DFT results

Formula, Space group, Functional, Computed E_gap [eV]
Lu6MgSnO12, R-3, HSE06, 3.78
BaZrB2O6, #167, r2SCAN+rVV10, 4.84